LaNi2Si [R-3m] / rSCAN (remark: doubtful: the average over energy may be far from the value at the Fermi level itself, and can even change the other way) / density of states within about 0.2 eV of the Fermi level: 0.624 states/eV per atom
W₂MoAl [P4₂/mmc] / r2SCAN / volume: 15 Å³ per atom
Au₂CdSiTe₄ [I4̄2m] / PET-OMAD-S (machine-learned potential) / lowest optical phonon at the zone centre (negative if imaginary): 11.07 cm⁻¹
BeCu2 [I4/mmm] / HSE06 / lowest optical phonon at the zone centre (negative if imaginary): 178.1 cm⁻¹
KNaS [P4/nmm] / r2SCAN / mean electronic relative permittivity: 3.244 / long-wavelength refractive index (mean over directions): 1.801 / birefringence (extraordinary less ordinary index): 0.006
L21 MnCo₂Ge, +1.6% uniaxial strain along [111] / OFR2 / density of states within about 0.2 eV of the Fermi level: 0.320 states/eV per atom / mean Fermi velocity: 5.094 10⁵ m/s / spin polarisation near the Fermi level: 96.63 % / largest spin moment on one atom: 3.087 μB / energy relative to the unstrained cell: 2.812 meV/atom / uniaxial stress, positive in tension: 5.385 GPa [experiment: unstrained MnCo2Ge (L21, Fm-3m): ordered moment = 3.6 μB (for Mn)]
Y₃RhIn₂Al₃ [P6̄2m] / r2SCAN / formation energy: -0.8 eV per atom
OsSi₂ [P4/mmm] / HSE06 / formation energy: -0.3 eV per atom [experiment: OsSi2 (Cmce): formation enthalpy = -114.7 kJ/mol]
Rb₂TaCl₆ [Fm3̄m] / PBEsol / volume: 27 Å³ per atom
delta-Al₃Ni₂ / AM05 / density of states within about 0.2 eV of the Fermi level: 0.265 states/eV per atom
CsRbMg3SiAs4 [P2] / r2SCAN / computed band gap: 1.5 eV
Nb₂Ni₃RhAl₆ [I4mm], at 20 GPa / r2SCAN / lattice constant a: 3.968 Å / lattice constant c: 18.88 Å / density: 7.001 g/cm³ / mean distance to the nearest neighbour: 2.472 Å / shortest distance from Ni to its first shell of neighbours: 2.393 Å / longest distance from Ni to its first shell of neighbours: 2.462 Å
Lu₂Mg [P6₃/mmc] / r2SCAN / formation energy: 0.0 eV per atom
PdAu4Sn [C2/m], +1.5% biaxial strain in the (010) plane / r2SCAN / lattice constant a: 9.774 Å / lattice constant b: 4.088 Å / lattice constant c: 5.747 Å / density: 15.60 g/cm³ / mean distance to the nearest neighbour: 2.838 Å / shortest distance from Pd to its first shell of neighbours: 2.873 Å
ZnPSe₂S [P1̄] / rVV10 / bulk modulus: 32 GPa
Ba₂Ga₃Si [P6̄m2] / optPBE-vdW / density of states within about 0.2 eV of the Fermi level: 0.632 states/eV per atom